Simulation summary

formula & symmetry & system & method & remark & result \\
\hline
dimerized Si(100) (2×1) fully covered by OH/H pairs, one per dimer, with the OH groups in line along one side of the row & - & C atom (in C5H2F6O2; bonded to H and 2 C) of reacted hexafluoroacetylacetone (enol) (inserted into a surface Si-Si bond), coverage = 0.85/nm2 & r2SCAN ΔSCF on r2SCAN+rVV10 geometries & not checked against measurements; other products may be lower & ΔE$_{B}$(C 1s) relative to C bound to H and 2 C in gaseous H(hfac) -2.44 eV; initial-state part of the C 1s shift (relative to C bonded to H and 2 C in gaseous Hhfac) -0.72 eV; final-state (screening) part of the C 1s shift (relative to C bonded to H and 2 C in gaseous Hhfac) -1.72 eV \\
a free-standing (010) film of 12 cation layers cut from monoclinic (P21/c) Hf0.5Zr0.5O2 & - & Hf and Zr in alternate planes, bare & one-shot HSE06 on r2SCAN+rVV10 orbitals and geometries & not checked against measurements & surface formation energy (mean of both faces) 1.38 J/m2; energy with respect to the bulk monoclinic (P21/c) phase 190.7 meV per cation \\
SiOCH, modeled as methylated amorphous SiO$_{2}$ with 2.8 Si-CH$_{3}$ and 1.4 OH per nm² & - & reaction O-H* + Ru(EtCp)2 → O-Ru(EtCp)* + EtCpH (Ru(EtCp)2 = bis(ethylcyclopentadienyl)ruthenium) at a full inhibitor layer of methanesulfonic acid (bound by MeSO3H + OH* → CH3SO3* + H2O; 0.7 per nm²), surface cell area 1.45 nm² & ωB97M-V//r2SCAN+rVV10 & not checked against measurements; one patch of a glass that a learned potential made; the slab may have a lower form & apparent barrier (transition state vs. separated reactants) 2.02 eV; activation barrier from the adsorbed state 2.78 eV; shift of the transition-state energy by the inhibitor, inhibited less uninhibited surface, each at its best site 0.58 eV; energy of the adsorbed products relative to the separated reactants 1.12 eV; ΔE, separated reactants → separated products 2.38 eV \\
a single Ir adatom on Cu(100) under 3% of biaxial compression & - & - & r2SCAN+rVV10 & not checked against measurements & hopping diffusion barrier E$_{hop}$ along the lowest-barrier direction 1.009 eV; energy barrier for the exchange mechanism with a surface atom 0.846 eV \\
hydroxylated α-Al$_{2}$O$_{3}$(0001) surface with 15.3 bridging OH groups per nm² & - & Al atom (in C2H6AlO3; bonded to O and C, and to 3 O of the surface) of the adsorbed product of the step O-AlMe2* + O3 → O-AlMe(OOOMe)* (earlier: AlMe3 monomer binds at O-H and loses Me as CH4), coverage = 0.73/nm2 & r2SCAN ΔSCF on r2SCAN+rVV10 geometries & its lab check passed, but had no case like this; its calibration, in a metal, may not carry over; the product may have lower forms & Al 2p3/2 XPS peak position on a binding-energy scale zeroed at the adsorbate-free surface's vacuum level and calibrated with one measured line 77.44 eV \\
5-fold site on the GaF$_{3}$(01-12) surface & - & reaction Ga(NH3)2* + 3 F* → Ga vacancy + GaF3(NH3)2(g) at a top Ga atom (originally bonded to 5 F), 2.01 nm² supercell & r2SCAN+rVV10 & not checked against measurements; a state may be metastable & E$_{des}$(etch product) 4.92 eV \\
CH$_{3}$C(C)O* dissociation into CH$_{3}$CO* and C* on Co(0001) & - & - & harmonic transition-state theory on rev-vdW-DF2 & this method missed its lab check on barriers & base-10 logarithm of the forward reaction rate constant in s⁻¹ at 200 °C 4.6; base-10 logarithm of the forward reaction rate constant in s⁻¹ at 300 °C 6.0; base-10 logarithm of the forward reaction rate constant in s⁻¹ at 400 °C 7.0; 300 °C reverse rate constant per site at unit coverages, log10(k/s⁻¹) 8.7 \\
MoOCl$_{3}$ + SiCl$_{2}$ → MoO(SiCl$_{3}$)Cl$_{2}$ (insertion, gas phase) & - & - & CCSD(T)//ωB97X-D3(BJ) & the same calculation in ωB97M-V missed its lab check on transition metals' reaction enthalpies & enthalpy of reaction at 298 K -176.7 kJ mol⁻¹ \\
Si monovacancy near the interface between Si$_{4}$O$_{5}$N$_{2}$ and Si(001) & - & 3.3 Å into Si from interface 2, 4-fold Si-coordinated site & DFT-HSE06 & one site in one model & net spin moment, q = +2 0.00 μ_B; smallest Si-Si interatomic distance across the vacant site (charge state +2) 2.50 Å \\
surface reaction CH$_{2}$CHCC_ads → CHCHCC_ads + H_ads on single-crystal Mo(111) & - & - & RPBE//rev-vdW-DF2 & - & E$_{TS}$ − E$_{IS}$, with the adsorbed reactant as initial state 0.70 eV \\
the reaction Mo(PF3)5* → Mo(PF3)4* + PF3* on Si-terminated Mo3Si(110) & - & - & harmonic transition-state theory on RPBE//rev-vdW-DF2 & a ligand is bound by another atom than usual & base-10 logarithm of the forward reaction rate constant in s⁻¹ at 200 °C 12.4; base-10 logarithm of the forward reaction rate constant in s⁻¹ at 300 °C 12.4; base-10 logarithm of the forward reaction rate constant in s⁻¹ at 400 °C 12.4 \\
H$_{2}$O adsorbed on the clean β-Si$_{3}$N$_{4}$(0001) surface & - & intact molecule, surface coverage 0.67 nm^-2 & RPBE-D3//r2SCAN+rVV10 & not checked against measurements; the search probably missed a loosely bound state; the surface is metastable, as it has a lower form; at best metastable, as a reacted form is lower in r2SCAN+rVV10 & E$_{ad}$ (negative values indicate attraction to the surface) 1.29 eV \\
InAs (indium monoarsenide) & - & Zr substitutional on In (Zr$_{In}$), chemical potentials referenced to the elemental phases & rev-vdW-DF2 with HSE06 band edges & not checked against measurements & formation energy (E$_{F}$ = E$_{g}$/2) -0.54 eV; favoured charge state with the Fermi energy at the middle of the band gap 1 e \\
NiAl(110) at a terrace Cl density of 6.5 per nm² & - & etch step *NiCl + *Cl → NiCl2(g) (the Ni is an adatom, and takes Cl from the terrace), 0.92 nm² supercell & r2SCAN+rVV10 & not checked against measurements; a structure isn't fully relaxed & energy barrier of the back reaction from the adsorbed products 0.11 eV \\
monoclinic hafnium dioxide & - & Ir substitutional on Hf (Ir$_{Hf}$), net magnetization 0 μB (q = +1), 1 μB (q = 0) & r2SCAN + one-dimensional multiphonon theory with HSE06 coupling & the spin is unsure; a lower electronic state was found; the host also self-traps holes; such values missed their lab check badly, and real capture can be far faster & σ$_{p}$(T = 300 K) for direct multiphonon capture of a hole at a defect of charge 0 5.6e-16 cm² \\
wurtzite AlN & P63mc & C on N's site, net spin 1 μB at charge +4 and 0 μB at charge +3 & DD-r2SCAN & it has rearranged away from the named sites; one charge is never the lowest (negative U); a lower electronic state was found; an unsure charge correction & charge-state transition level (4+/3+) referenced to the VBM 1.00 eV; charge-state transition level (4+/3+) under the CBM 5.65 eV \\
substitutional Cu on the Si site 4.5 Å below the Mo/Si-terminated (110) surface of tetragonal MoSi$_{2}$ & - & - & rev-vdW-DF2 & run without spin, though it may be magnetic & z(Cu) − z(top atoms of clean surface) -4.56 Å; shift of Cu from its lattice site 0.05 Å; distance from the copper atom to its nearest silicon neighbor 2.51 Å; distance from the copper atom to its nearest molybdenum neighbor 2.68 Å; atoms-in-molecules (AIM) charge of copper -0.19 e; maximum displacement of the host atoms 0.11 Å \\
ferroelectric lithium metatantalate & R3c & Mo substitutional on Li (Mo$_{Li}$) & DFT-HSE06 & - & closest molybdenum–oxygen distance, charge state +2 2.09 Å; displacement of Mo from the lattice site in charge state +2 0.20 Å; closest molybdenum–oxygen distance, charge state +1 2.11 Å; displacement of Mo from the lattice site in charge state +1 0.39 Å; closest molybdenum–oxygen distance, charge state -1 2.16 Å; displacement of Mo from the lattice site in charge state -1 0.47 Å \\
bixbyite scandium(III) oxide & - & B substitutional on Sc (B$_{Sc}$), 24d site, 6-fold O coordination, mean distance 2.12 Å & r2SCAN with HSE06 band edges + a polaron self-interaction correction & - & zero-phonon line for electron capture in charge state +1 4.44 eV; reorganisation energy λ for electron capture by a centre of charge +1 1.07 eV; mean phonon energy ħω for electron capture at q = +1 61 meV; lower bound on the electron–phonon coupling strength (Huang–Rhys S) for electron capture at defect charge +1 17.5; classical ΔE$_{b}$ for nonradiative electron capture at charge +1 2.65 eV; free-to-bound emission linewidth at room temperature (electron capture in charge state +1) 0.66 eV \\
solid Zr2(C6H18N4Si)2(NMe2)4 (C6H18N4Si has SMILES CN(C)[Si]([N-2])(N(C)C)N(C)C) & - & molecular crystal, space group C2/c, 2 formula units per primitive cell & rev-vdW-DF2 & - & average zirconium–nitrogen bond length 2.195 Å; mean bridged Zr-Zr distance 3.197 Å; shortest nonbonded H...H distance between molecules 2.20 Å; shortest intermolecular C···H distance 2.79 Å; shortest intermolecular N···H distance 2.84 Å \\
gaseous Ru(Me-amd)2⁻ & - & doublet, anion of: bis(N,N'-dimethylacetamidinato)ruthenium & ωB97X-D3(BJ) & more diffuse functions might bind the anion more & ZPE 7.070 eV \\
additional Bi atom in F-doped silica glass (SiOF) with 7% F & - & net charge +1, mean of per-cell minimum-energy sites & DFT-r2SCAN & this method missed its lab check; the glass is a bond-switching model & NN distance around Bi 2.49 Å \\
the gas-phase reaction MoO2(acac)2 → MoO2(CH3C(O)CHC(CH2)O) + Hacac & - & Hacac: acetylacetone (enol), acac: acetylacetonate & PBE0-D3(BJ) & not checked against measurements & reaction enthalpy at 298 K 185.3 kJ mol⁻¹; ΔS$_{rxn}$ (298 K, 1 bar) 188 J/(mol K) \\
gas-phase reaction CH3NCHC(CH2)OH → CH2CCHNCH2 + H2O & - & - & PBE0-D3(BJ) & not checked against measurements & reaction enthalpy at 298 K 163.6 kJ mol⁻¹; ΔS$_{rxn}$ (298 K, 1 bar) 163 J/(mol K) \\